Task: estimate the DFT-r2SCAN result for Zr3Ru4Al (Pmmm, #47).
Answer: formation energy from the elements -0.73 eV per atom

Q: What does r2SCAN+U give for La2Ni2O5 (P42/m)?
A: The formation energy from the elements is -2.50 eV per atom.